Calculated properties

4H-silicon carbide [P6$_{3}$mc], F–B complex ($\mathrm{F_{C}}$–$\mathrm{B_{C}}$), 4H polytype, charge +2, on the C site with 4 Si at 1.89 Å and the C site with 4 Si at 1.88 to 1.90 Å, atom: B with 4 Si at 1.84 to 1.97 Å, part of the defect
functional: PBEsol ΔSCF on r2SCAN geometries
remark: such values missed their lab check, which had only other elements
B 1s BE shift referenced to the boron-on-silicon defect with charge -1: -2.08 eV

bare NiSi(010), in the setting Pnma, whose b is the shortest axis, B atom (in B2H5; bonded to 4 H and B) of reacted B2H6 (split into B2H5 (on Ni and Si) and H (on Si)), coverage 0.89 per nm²
functional: RPBE ΔSCF on r2SCAN+rVV10 geometries
remark: not checked against measurements; the thin slab distorts; the surface is metastable, as it has a lower form; other products may be lower
work-function-corrected B 1s BE shift (adsorbate-free surface Φ added) relative to B bonded to 4 H and B in gas-phase B$_{2}$H$_{6}$: -3.02 eV

h-boron nitride [P6$_{3}$/mmc], B monovacancy ($\mathrm{V_{B}}$), at the measured lattice, charge -3, atom: B with 3 N at 1.39 to 1.48 Å, 3.4 Å from the defect
functional: r2SCAN ΔSCF
remark: such values missed their lab check, which had only other elements
B 1s binding energy shift with respect to the pristine bulk: -2.87 eV
initial-state contribution to the B 1s core-level shift relative to the perfect crystal: -2.82 eV
ΔE$_{B}$(B 1s) due to final-state effects (vs. the pristine host): -0.05 eV

bare Mo(110) slab, B atom (in B2H5; bonded to 3 H and B, and to 2 Mo of the surface) of reacted B2H6 (split into B2H5 (on Mo) and H (on Mo)), coverage 0.89 per nm²
functional: PBEsol ΔSCF on r2SCAN+rVV10 geometries
remark: not checked against measurements; other products may be lower
work-function-corrected B 1s BE shift (adsorbate-free surface Φ added) relative to B bonded to 4 H and B in gas-phase B$_{2}$H$_{6}$: -3.35 eV

GaN (gallium nitride), F–B complex ($\mathrm{F_{i}}$–$\mathrm{B_{Ga}}$), charge -1, atom: B with 1 F at 1.37 Å and 3 N at 1.63 Å, part of the defect
functional: PBEsol ΔSCF on r2SCAN geometries
remark: such values missed their lab check, which had only other elements
B 1s BE shift referenced to the boron-on-gallium defect with charge 0: -0.17 eV

bare Ir(111), B atom (in BH; bonded to H, and to 3 Ir of the surface) of reacted BH3 (split into BH (on Ir) and 2 × H (on Ir)), coverage 0.98 per nm²
functional: RPBE ΔSCF on r2SCAN+rVV10 geometries
remark: not checked against measurements; other products may be lower
XPS chemical shift of B 1s vs. B bonded to 3 H in BH$_{3}$(g) (adsorbate-free surface work function added): -4.08 eV

bare monoclinic HfO2(001), B atom (in BCl2; bonded to 2 Cl, and to 2 O of the surface) of reacted BCl3 (split into BCl2 (on Hf and O) and Cl (on Hf)), coverage 0.95 per nm²
functional: HSE06 ΔSCF on r2SCAN+rVV10 geometries
remark: not checked against measurements; the surface is metastable, as it has a lower form; other products may be lower
B 1s binding energy shift relative to B bonded to 3 Cl in gas-phase BCl$_{3}$: -1.58 eV

bare W(110) slab, B atom (bonded to 4 H and B, and to 2 W of the surface) of intact adsorbed B2H6, coverage 0.88 per nm²
functional: RPBE ΔSCF on r2SCAN+rVV10 geometries
remark: not checked against measurements; partly dissociated, with a bond stretched by over 18%; at best metastable, as a reacted form is lower
work-function-corrected B 1s BE shift (adsorbate-free surface Φ added) relative to B bonded to 4 H and B in gas-phase B$_{2}$H$_{6}$: -1.71 eV

bare (100) face of TiN, B atom (bonded to 3 F, and to N of the surface) of intact adsorbed BF3, coverage 0.86 per nm²
functional: RPBE ΔSCF on r2SCAN+rVV10 geometries
remark: not checked against measurements
XPS chemical shift of B 1s vs. B bonded to 3 F in BF$_{3}$(g) (adsorbate-free surface work function added): -5.77 eV

wurtzite AlN [P63mc], B on Al's site next to interstitial N, charge -1, atom: B with 4 N at 1.47 to 1.70 Å, part of the defect
functional: PBEsol ΔSCF on r2SCAN geometries
remark: such values missed their lab check, which had only other elements
B 1s BE shift referenced to the boron-on-aluminum defect with charge 0: -1.38 eV

amorphous InGaZnO4 with 6.9 OH per nm², B atom (in B2H5; bonded to 3 H and B, and to O of the surface) of reacted B2H6 (split into B2H5 (on O) and H (on Ga)), coverage 0.86 per nm²
functional: HSE06 ΔSCF on r2SCAN+rVV10 geometries
remark: not checked against measurements; one small patch, and a learned potential made the glass; the surface is metastable, as it has a lower form; other products may be lower
ΔE$_{B}$(B 1s) relative to B coordinated by 4 H and one B in B$_{2}$H$_{6}$ gas: -0.03 eV

Ge (germanium), B–As complex ($\mathrm{B_{Ge}}$–$\mathrm{As_{Ge}}$), at the measured lattice, charge 0, atom: B with 3 Ge at 2.15 Å and 1 As at 2.18 Å, part of the defect
functional: PBEsol ΔSCF on r2SCAN geometries
remark: such values missed their lab check, which had only other elements; one k-point can split like atoms by about 0.3 eV
B 1s BE shift referenced to the boron-on-germanium defect with charge -1: 0.59 eV

hydroxylated α-Al2O3(0001), with 15.3 bridging OH per nm², B atom (in B2H5; bonded to 3 H and B, and to O of the surface) of the adsorbed product of the step O-H* + B2H6 → O-B2H5* + H2, coverage 0.73 per nm²
functional: HSE06 ΔSCF on r2SCAN+rVV10 geometries
remark: not checked against measurements; the product may have lower forms
ΔE$_{B}$(B 1s) relative to B coordinated by 4 H and one B in B$_{2}$H$_{6}$ gas: -0.86 eV

non-crystalline SiO$_{2}$ carrying 4.1 OH per nm² of surface, B atom (in BCl; bonded to Cl, and to 2 O of the surface) of the adsorbed product of the step O-H* + O-BCl2* → (O)2BCl* + HCl (earlier: BCl3 binds at O-H and loses Cl as HCl), coverage 0.69 per nm²
functional: PBEsol ΔSCF on r2SCAN+rVV10 geometries
remark: not checked against measurements; one small patch, and a learned potential made the glass; the surface is metastable, as it has a lower form; the product may have lower forms
B 1s binding energy shift relative to B bonded to 3 Cl in gas-phase BCl$_{3}$: -0.91 eV

Si (silicon), Se–B complex ($\mathrm{Se_{Si}}$–$\mathrm{B_{Si}}$), charge +1, atom: B with 3 Si at 2.08 Å and 1 Se at 2.46 Å, part of the defect
functional: HSE06 ΔSCF on r2SCAN geometries
remark: such values missed their lab check, which had only other elements; one k-point can split like atoms by about 0.3 eV
B 1s BE shift referenced to the boron-on-silicon defect with charge -1: 1.87 eV

sinoite (disilicon dinitride oxide), P–B complex ($\mathrm{P_{Si}}$–$\mathrm{B_{Si}}$), charge 0, atom: B with 3 N at 1.48 to 1.49 Å, part of the defect
functional: PBEsol ΔSCF on r2SCAN geometries
remark: such values missed their lab check, which had only other elements
B 1s BE shift referenced to the boron-on-silicon defect with charge -1: 0.23 eV

GaAs (gallium arsenide), vacancy–B complex ($\mathrm{V_{Ga}}$–$\mathrm{B_{Ga}}$), charge -3, atom: B with 4 As at 2.13 to 2.19 Å, part of the defect
functional: r2SCAN ΔSCF
remark: such values missed their lab check, which had only other elements; one k-point can split like atoms by about 0.3 eV
B 1s BE shift referenced to the boron-on-gallium defect with charge 0: -0.92 eV
B 1s BE shift due to initial-state effects, relative to the B-on-Ga defect at q = 0: -0.94 eV
B 1s XPS shift due to final-state effects (referenced to boron substituting for gallium in the 0 charge state): 0.02 eV

zinc-blende SiGe, O–B complex ($\mathrm{O_{i}}$–$\mathrm{B_{Si}}$), an ordered alloy, charge -1, atom: B with 4 Ge at 2.09 to 2.15 Å, part of the defect
functional: PBEsol ΔSCF on r2SCAN geometries
remark: such values missed their lab check, which had only other elements; one k-point can split like atoms by about 0.3 eV
B 1s BE shift referenced to the boron-on-germanium defect with charge -1: 0.32 eV

(2×2)-O/Ru(0001) (0.25 ML, hcp hollow), B atom (bonded to 3 Cl, and to Ru of the surface) of intact adsorbed BCl3, coverage 0.99 per nm²
functional: r2SCAN ΔSCF on r2SCAN+rVV10 geometries
remark: not checked against measurements; at best metastable, as a reacted form is lower
XPS chemical shift of B 1s vs. B bonded to 3 Cl in BCl$_{3}$(g) (adsorbate-free surface work function added): -3.86 eV
initial-state B 1s binding energy shift (vs. B bound to 3 Cl in gaseous BCl$_{3}$, work function of the adsorbate-free surface added): -0.63 eV
relaxation contribution to the B 1s chemical shift relative to B bonded to 3 Cl in the free BCl$_{3}$ molecule, after addition of the adsorbate-free substrate's work function: -3.23 eV

bare (110) face of RuAl, B atom (bonded to 4 H and B, and to Ru of the surface) of intact adsorbed B2H6, coverage 1.00 per nm²
functional: PBEsol ΔSCF on r2SCAN+rVV10 geometries
remark: not checked against measurements; at best metastable, as a reacted form is lower
work-function-corrected B 1s BE shift (adsorbate-free surface Φ added) relative to B bonded to 4 H and B in gas-phase B$_{2}$H$_{6}$: -2.17 eV

bare β-Si3N4(0001), B atom (in BCl2; bonded to 2 Cl, and to N of the surface) of reacted BCl3 (split into BCl2 (on N and Si) and Cl (on Si)), coverage 0.67 per nm²
functional: PBEsol ΔSCF on r2SCAN+rVV10 geometries
remark: not checked against measurements; the surface is metastable, as it has a lower form; other products may be lower; less sure, as electrons probably drifted into a level that the hole pulls down
B 1s binding energy shift relative to B bonded to 3 Cl in gas-phase BCl$_{3}$: -1.28 eV

bare Rh(111) slab, B atom (bonded to 3 C, and to 3 Rh of the surface) of intact adsorbed BMe3, coverage 1.01 per nm²
functional: PBEsol ΔSCF on r2SCAN+rVV10 geometries
remark: not checked against measurements
core-level B 1s binding-energy shift (relative to B bonded to 3 C in gaseous BMe3, after adding the adsorbate-free surface's work function): -1.88 eV

cubic diamond (carbon), N–B complex ($\mathrm{N_{C}}$–$\mathrm{B_{C}}$), charge 0, atom: B with 3 C at 1.57 Å and 1 N at 1.60 Å, part of the defect
functional: HSE06 ΔSCF on r2SCAN geometries
remark: such values missed their lab check, which had only other elements
B 1s BE shift referenced to the boron-on-carbon defect with charge -1: 2.27 eV

c-boron arsenide, Ti incorporated on the B sublattice ($\mathrm{Ti_{B}}$), charge +1, atom: B with 4 As at 2.07 to 2.11 Å and 1 Ti at 2.70 Å, 2.7 Å from the defect
functional: r2SCAN ΔSCF
remark: such values missed their lab check, which had only other elements
B 1s binding energy shift with respect to the pristine bulk: 0.59 eV
initial-state contribution to the B 1s core-level shift relative to the perfect crystal: 0.67 eV
ΔE$_{B}$(B 1s) due to final-state effects (vs. the pristine host): -0.08 eV